With rev-vdW-DF2, we obtain for cleavage of SiCl2CH3* into CH3* and SiCl2* on δ-Ni2Si(100) terminated by Ni (axis convention b < a < c) a dTS(C-Si), breaking bond of 2.90 Å, a magnitude of the TS imaginary frequency with the slab atoms held fixed of 108 cm-1, a q_ads(TS), net Bader charge of -0.08 e and a zero-point energy contribution to the forward activation barrier of -0.04 eV. Calculations on the reaction SiFCH3* → CH3* + SiF* on Ru/Si-terminated CsCl-type RuSi(110) with rev-vdW-DF2 yield a dTS(C-Si), breaking bond of 2.22 Å, a magnitude of the TS imaginary frequency with the slab atoms held fixed of 206 cm-1, a q_ads(TS), net Bader charge of 0.04 e and a zero-point energy contribution to the forward activation barrier of -0.03 eV. Calculations on the fragmentation of the cyclic adsorbate C(CH2CH3)(SiI)CHCHCHCH into ethyl-Cp and SiI adspecies on the nickel/silicon-terminated (111) facet of NiSi with rev-vdW-DF2 yield a dTS(C-Si), breaking bond of 2.84 Å, a magnitude of the TS imaginary frequency with the slab atoms held fixed of 135 cm-1, a q_ads(TS), net Bader charge of -1.07 e and a zero-point energy contribution to the forward activation barrier of -0.03 eV. With rev-vdW-DF2, we obtain for SiF2CH3* dissociation to CH3* + SiF2* on NbSi2(10-12)-Si a dTS(C-Si), breaking bond of 2.07 Å, a magnitude of the TS imaginary frequency with the slab atoms held fixed of 175 cm-1, a q_ads(TS), net Bader charge of -0.47 e and a zero-point energy contribution to the forward activation barrier of -0.04 eV. With rev-vdW-DF2, we obtain for cyclo[C(CH2CH3)(SiI2)CHCHCHCH]* dissociation to (EtCp)* and SiI2* over Si-terminated IrSi(011) (indexed with b < a < c) (remark: a lower path, on which other bonds change too, may exist) a dTS(C-Si), breaking bond of 2.77 Å, a magnitude of the TS imaginary frequency with the slab atoms held fixed of 137 cm-1, a q_ads(TS), net Bader charge of -0.72 e and a zero-point energy contribution to the forward activation barrier of -0.07 eV. With rev-vdW-DF2, we obtain for the elementary step SiH2CH3* + * → CH3* + SiH2* on Cu(111) a dTS(C-Si), breaking bond of 2.79 Å, a magnitude of the TS imaginary frequency with the slab atoms held fixed of 130 cm-1, a q_ads(TS), net Bader charge of -0.06 e and a zero-point energy contribution to the forward activation barrier of -0.06 eV. Calculations on SiClCH3* dissociation to CH3* + SiCl* on Mo3Si(110)-Si with rev-vdW-DF2 yield a dTS(C-Si), breaking bond of 2.65 Å, a magnitude of the TS imaginary frequency with the slab atoms held fixed of 81 cm-1, a q_ads(TS), net Bader charge of -0.36 e and a zero-point energy contribution to the forward activation barrier of -0.02 eV. With rev-vdW-DF2, we obtain for the elementary step SiH2CH3* → CH3* + SiH2* over the Si termination of hexagonal MoSi2(10-11) (remark: the barrier may be far too high, as the path may not begin at the reactant's lowest pose) a dTS(C-Si), breaking bond of 2.12 Å, a magnitude of the TS imaginary frequency with the slab atoms held fixed of 194 cm-1, a q_ads(TS), net Bader charge of -0.19 e and a zero-point energy contribution to the forward activation barrier of -0.01 eV. With rev-vdW-DF2, we obtain for the elementary step SiF(CH3)2* + * → SiFCH3* + CH3* on Ru(0001) a dTS(C-Si), breaking bond of 2.21 Å, a magnitude of the TS imaginary frequency with the slab atoms held fixed of 132 cm-1, a q_ads(TS), net Bader charge of 0.09 e and a zero-point energy contribution to the forward activation barrier of -0.02 eV. With rev-vdW-DF2, we obtain for the elementary step SiFCH3* + * → CH3* + SiF* on Mo(110) a dTS(C-Si), breaking bond of 2.18 Å, a magnitude of the TS imaginary frequency with the slab atoms held fixed of 230 cm-1, a q_ads(TS), net Bader charge of -0.48 e and a zero-point energy contribution to the forward activation barrier of -0.04 eV. Calculations on cyclo[C(CH3)(SiCl3)CHCHCHCH]* → MeCp* + SiCl3* on Si-terminated PtSi(011) (b < a < c) with rev-vdW-DF2 (remark: further bonds break past the saddle) yield a dTS(C-Si), breaking bond of 2.67 Å, a magnitude of the TS imaginary frequency with the slab atoms held fixed of 156 cm-1, a q_ads(TS), net Bader charge of -1.32 e and a zero-point energy contribution to the forward activation barrier of -0.08 eV. Calculations on the reaction SiI2CH3* → CH3* + SiI2* on Si-terminated C49-TiSi2(021) (axes a < c < b) with rev-vdW-DF2 (remark: further bonds break past the saddle) yield a dTS(C-Si), breaking bond of 2.17 Å, a magnitude of the TS imaginary frequency with the slab atoms held fixed of 231 cm-1, a q_ads(TS), net Bader charge of -0.51 e and a zero-point energy contribution to the forward activation barrier of -0.09 eV. With rev-vdW-DF2, we obtain for the reaction SiClCH3* → CH3* + SiCl* on Ir(111) a dTS(C-Si), breaking bond of 2.17 Å, a magnitude of the TS imaginary frequency with the slab atoms held fixed of 131 cm-1, a q_ads(TS), net Bader charge of 0.95 e and a zero-point energy contribution to the forward activation barrier of -0.03 eV. With rev-vdW-DF2, we obtain for the reaction SiICH3* → CH3* + SiI* on Si-terminated tetragonal WSi2(112) (remark: the surface itself rearranges; a much lower path may exist) a dTS(C-Si), breaking bond of 2.11 Å, a magnitude of the TS imaginary frequency with the slab atoms held fixed of 101 cm-1, a q_ads(TS), net Bader charge of -0.29 e and a zero-point energy contribution to the forward activation barrier of -0.05 eV. Calculations on the elementary step SiCl(CH3)2* + * → SiClCH3* + CH3* on W(110) with rev-vdW-DF2 (remark: further bonds break past the saddle) yield a dTS(C-Si), breaking bond of 2.31 Å, a magnitude of the TS imaginary frequency with the slab atoms held fixed of 273 cm-1, a q_ads(TS), net Bader charge of -0.54 e and a zero-point energy contribution to the forward activation barrier of -0.04 eV. With rev-vdW-DF2, we obtain for the reaction SiCH3* → CH3* + Si* on Si-terminated CoSi2(111) precovered with 16.1 Si per nm² (1.12 nm² cell) a dTS(C-Si), breaking bond of 2.19 Å, a magnitude of the TS imaginary frequency with the slab atoms held fixed of 469 cm-1, a q_ads(TS), net Bader charge of -0.07 e and a zero-point energy contribution to the forward activation barrier of -0.11 eV. Calculations on the reaction SiH2CH3* → CH3* + SiH2* on Si-terminated NiSi2(111) with rev-vdW-DF2 yield a dTS(C-Si), breaking bond of 2.16 Å, a magnitude of the TS imaginary frequency with the slab atoms held fixed of 272 cm-1, a q_ads(TS), net Bader charge of -0.01 e and a zero-point energy contribution to the forward activation barrier of -0.03 eV. With rev-vdW-DF2, we obtain for the reaction SiCH3* → CH3* + Si* on Si-terminated MnP-type RhSi(011) (axes b < a < c) a dTS(C-Si), breaking bond of 2.20 Å, a magnitude of the TS imaginary frequency with the slab atoms held fixed of 288 cm-1, a q_ads(TS), net Bader charge of 0.14 e and a zero-point energy contribution to the forward activation barrier of -0.05 eV. With rev-vdW-DF2, we obtain for the elementary step SiH(CH3)2* + * → SiHCH3* + CH3* on Ni(111) a dTS(C-Si), breaking bond of 2.39 Å, a magnitude of the TS imaginary frequency with the slab atoms held fixed of 155 cm-1, a q_ads(TS), net Bader charge of 0.33 e and a zero-point energy contribution to the forward activation barrier of -0.03 eV. With rev-vdW-DF2, we obtain for the elementary step SiCl2CH3* + * → CH3* + SiCl2* on Co(0001) a dTS(C-Si), breaking bond of 2.23 Å, a magnitude of the TS imaginary frequency with the slab atoms held fixed of 187 cm-1, a q_ads(TS), net Bader charge of -0.14 e and a zero-point energy contribution to the forward activation barrier of -0.05 eV.